Within r2SCAN+rVV10, K2SnAs2S6 (P-3) is found to have an elastic constant (C11) of 86.2 GPa, an elastic constant (C12) of 38.8 GPa, an elastic constant (C13) of 10.8 GPa, an elastic constant (C33) of 46.9 GPa, an elastic constant (C44) of 12.5 GPa and an elastic constant (C14) of 1.1 GPa.
Within r²SCAN, La3Pt13B2 (P6/mmm) is found to have a colour CIELAB (L*) of 82, a colour CIELAB (a*) of 0.00, a colour CIELAB (b*) of 4 and a colour CIELAB (C*) of 4.
Within r²SCAN, Sr3Rh2O6 (R-3c) is found to have a bulk over shear modulus of 2.02, a longitudinal sound speed of 5.76 km/s, a transverse sound speed of 3.14 km/s, a mean sound speed of 3.51 km/s, a Debye temperature of 439 K and a minimum lattice thermal conductivity of 1.2 W/(m K).
Within r²SCAN, BaRuIrSi2 (I-4m2) is found to have a states at Fermi level with spin-orbit coupling of 0.34 per eV per atom.
BiAsS3 (Pnma) was studied in HSE06, where its calculated least direct gap equals 1.46 eV, its calculated band gap with spin-orbit coupling equals 1.29 eV and its calculated least direct gap with spin-orbit coupling equals 1.34 eV.
Within r²SCAN, Cr2CoPt9 (P4/mmm) is found to have a nearest neighbours (Co–Pt) of 2.73 Å, a nearest neighbours (Pt–Pt) of 2.73 Å and a nearest neighbours (Cr–Pt) of 2.76 Å.
Within r²SCAN, Y5P4Te (Immm) is found to have an electrons per atom (filled shells, Y 4d) of 2.0, an electrons per atom (filled shells, P 3p) of 4.0, a band centre from the Fermi level (filled shells, P 3p) of -2.90 eV, an electrons per atom (filled shells, Te 5s) of 1.6, a band centre from the Fermi level (filled shells, Te 5s) of -12.59 eV and an electrons per atom (filled shells, Te 5p) of 4.5.
Gd2Fe12P7 (Pm) was studied in r²SCAN, where its shear modulus equals 75.2 GPa, its Young's modulus equals 187 GPa, its Poisson ratio equals 0.25, its density equals 7.32 g/cm³, its hydrostatic bulk modulus equals 122 GPa and its universal anisotropy index equals 0.28.
Within r2SCAN+U, InWOF2 (P4/mmm) is found to have a gap slope with pressure of -8.6 meV/GPa, a calculated gap slope with log volume of 0.97 eV, a calculated least direct gap slope with log volume of 1.50 eV, a log moment slope with log volume of 0.23 and a hydrostatic bulk modulus of 112 GPa.
Within r²SCAN, SrMgZnIn2 (I4mm) is found to have a resistivity times mean free path along worst axis of 17.2 ×10⁻¹⁶ Ω m².
MnPaSi2O8 (I-4m2) was studied in r2SCAN+U, where its states at Fermi level with spin-orbit coupling equals 0.12 per eV per atom.
Within r²SCAN, Zr3Ni3Zn (Cmcm) is found to have a formation energy of -0.4 eV per atom.
CrFe4Al3 (P4/mmm) was studied in r²SCAN, where its formation energy equals -0.1 eV per atom.
Within r²SCAN, Zr5Ni4P4 (I4/m) is found to have an elastic constant (C16) of 3.9 GPa.
BaIr2O6 (P-31m) was studied in HSE06, where its electron mass in the lightest direction equals 1.2 m_e, its electron mass in the heaviest direction equals 3.1 m_e, its electron density of states mass equals 2.4 m_e, its effective density of conduction states at 300 K equals 9.2e+19 per cm³, its hole mass equals 5.1 m_e and its hole mass in the lightest direction equals 2.5 m_e.
Within r²SCAN, PdAu8Sn2 (Immm) is found to have an interband ε2 (3 eV) of 9.1 and an interband ε2 (5 eV) of 5.3.
Within r²SCAN, ScVO2(SeO3)2 (P21/c) is found to have a mean Bader charge (Sc) of 2.19 e, a mean Bader charge (V) of 2.25 e, a mean Bader charge (Se) of 2.14 e and a mean Bader charge (O) of -1.09 e.
Within r²SCAN, Sc2Ni5AlB2 (P4/mbm) is found to have an absorption of a small sphere in water (400 to 700 nm) of 17 μm²/μm³ and an absorption of a small sphere in water (700 to 1350 nm) of 7.9 μm²/μm³.
Within r2SCAN+rVV10, Ta3MoSeS7 (R3m) is found to have a net spin moment (with spin-orbit coupling) of 0.87 μB per formula unit.
Mn2FeGaO6 (P1) was studied in HSE06, where its sizes of the largest moments within atomic spheres (Fe) equals 3.95 μB, its sizes of the largest moments within atomic spheres (Mn) equals 3.36 μB and its sizes of the largest moments within atomic spheres (O) equals 0.13 μB.
C15H18O7 (P21) was studied in r2SCAN+rVV10, where its energy above hull equals 223 meV/atom, its cohesive energy equals 4.81 eV/atom and its density equals 1.45 g/cm³.
Within r2SCAN+rVV10, ordered Cs0.5Rb0.375Na0.125H (R-3m) is found to have a hole mass (in the ab plane) of 0.89 m_e and a hole mass (along c) of 0.83 m_e.
In3Al2F9 (R-3c) was studied in r²SCAN, where its nearest neighbours (Al–F) equals 1.75 Å and its nearest neighbours (In–F) equals 2.57 Å.
Within r²SCAN, Ag13Sb2 (P-1) is found to have a volume of 18 Å³ per atom.